Computed values

We ran DFT-PBE on monoclinic Sr$_3$Pb$_3$Nb$_4$S$_{16}$ in C2/m, no. 12 and found that its theoretical minimum direct band gap is 1.669 eV.
We ran DFT-r2SCAN on orthorhombic FePtPdNi in Pmmm, no. 47 and found that its net spin moment is 1.3 μB/atom.